First-principles data

| Compound | Space group | System | Method | Remark | Result |
|---|---|---|---|---|---|
| Mn2VOF5 | Pmn21 | - | r²SCAN+U | the magnetic order is undecided | largest site-resolved magnetic moment 4.14 μB; magnetic polarization J 0.21 T; energy of the lowest non-ferromagnetic order relative to the ferromagnetic state -12 meV per magnetic atom |
| Ti2Ta5B4N5 | P-6m2 | - | r2SCAN | - | total magnetic moment per atom 0.0 μB/atom |
| Be2BPS6 | C2 | - | HSEsol | - | computed direct gap E_g^dir 3.15 eV; calculated density 2.57 g/cm^3 |
| MoAl5B2C2 | P3m1 | - | r2SCAN | - | G-modulus 120 GPa; elastic modulus (E) 289 GPa |
| Ti2ReFe | Fm-3m | - | r2SCAN | - | mean atomic volume 14 Å³ per atom |
| Cs2NaCmBr6 | Fm-3m | - | r²SCAN+rVV10 | - | calculated density 4.65 g/cm^3; signed distance to the hull of all other phases (positive above) -5 meV/atom; cohesive energy per atom 3.62 eV atom⁻¹ |
| ScPdPtGa | F-43m | - | PBE | - | enthalpy of formation -0.9 eV atom⁻¹ |
| LuBiWO6 | P-1 | - | HSE06 | - | computed direct gap E_g^dir 3.83 eV; calculated density 9.21 g/cm^3; signed distance to the hull of all other phases (positive above) 28 meV/atom |
| V2CrBC2 | Cmcm | - | PBEsol, quasi-harmonic to first order | - | orientationally averaged linear TEC α at room temperature (GGA-PBEsol) 5.8 ppm/°C; linear thermal expansivity α averaged from 300 K to 1000 K using the PBEsol functional 7.5 ppm/°C; Grüneisen γ (PBEsol, 300 K) 1.63 |
| β-NaFeO2 | - | transition: Néel | r²SCAN linear response, mean field | - | mean-field Néel temperature T_N from linear-response theory 1435 K |
| Na5Te3 | Fmmm | - | r²SCAN+rVV10 | - | mean atomic volume 33 Å³ per atom |
| wilhelmkleinite (ZnFe2(AsO4)2(OH)2) | - | - | r²SCAN+U | - | enthalpy of formation -1.5 eV atom⁻¹ |
| NaLi2BN2 | I4/mmm | - | r²SCAN+rVV10 | - | total magnetic moment per atom 0.0 μB/atom |
| MnV2O4 | I41/a | double counting: following, kelvin: 1200 | PBEsol+DMFT at 1200 K, paramagnetic | - | DMFT bandgap E_g in the PM phase 0.4 eV; maximum persistent local magnetic moment along one axis in the paramagnetic state (DMFT) 4.8 μB; largest equal-time local moment along one axis in DMFT 4.83 μB |
| Cs2Au2Bi | P-3m1 | start: r²SCAN | G0W0@r²SCAN | - | smallest direct quasiparticle gap from G0W0 on top of r2SCAN 2.14 eV; offset of the smallest direct gap above the band gap in G0W0 starting from r2SCAN 0.08 eV |
| Na3CeF7 | Cm | - | r2SCAN | - | mean atomic volume 15 Å³ per atom |
| U2Co2Sn | Pbam | - | r2SCAN | - | calculated density 12.56 g/cm^3; signed distance to the hull of all other phases (positive above) 30 meV/atom; cohesive energy per atom 4.87 eV atom⁻¹; total density of states (TDOS) at E_F 1.15 per eV per atom |
| Ba2GaSi3 | R32 | - | r2SCAN | - | mean atomic volume 26 Å³ per atom |
| KTa(BO3)2 | R-3 | - | HSE06 | - | computed direct gap E_g^dir 5.16 eV |
| LiScO2 | I41/amd | - | AFQMC on the volume (with the RPA's size correction and r²SCAN's curve) | - | bulk modulus from auxiliary-field quantum Monte Carlo 126 GPa; equilibrium volume V_0 from auxiliary-field QMC 10.12 Å³ per atom |
| Sr2SiS4 | Ama2 | - | r2SCAN | - | mean atomic volume 25 Å³ per atom |
| ZrRh | Pnma | - | r2SCAN | - | total magnetic moment per atom 0.0 μB/atom |
| Mg2MnPBr3 | P-3m1 | - | r²SCAN+rVV10 | - | largest site-resolved magnetic moment 3.71 μB; magnetic polarization J 0.00 T; energy of the lowest non-ferromagnetic order relative to the ferromagnetic state -423 meV per magnetic atom |
| LuMoBO6 | P21 | - | r²SCAN+rVV10 | - | total magnetic moment per atom 0.0 μB/atom |
| Sm3CBi | Cmcm | - | PBEsol | - | PBEsol bandgap without the f bands for the valence state in the Hubbard-I approximation 0.0 eV |
| LiSr2ReN4 | P21/m | - | r2SCAN | - | computed bandgap 2.2 eV |
| SrTc2N4 | Cmm2 | - | r2SCAN | - | total magnetic moment per atom 0.0 μB/atom |
| ScPd2Al | P63/mmc | - | r2SCAN | - | mean atomic volume 17 Å³ per atom |
| CsFeTiO4 | R-3m | - | r²SCAN+U | - | enthalpy of formation -2.4 eV atom⁻¹ |
| TlVHBr2 | Pmn21 | - | r²SCAN+U+rVV10 | - | calculated density 5.46 g/cm^3; signed distance to the hull of all other phases (positive above) 93 meV/atom |
| Be4OF6 | P63mc | start: r²SCAN | G0W0@r²SCAN | - | smallest direct quasiparticle gap from G0W0 on top of r2SCAN 13.49 eV; offset of the smallest direct gap above the band gap in G0W0 starting from r2SCAN 0.02 eV |
| RbVBr3 | P63/mmc | - | r2SCAN | - | enthalpy of formation -1.6 eV atom⁻¹ |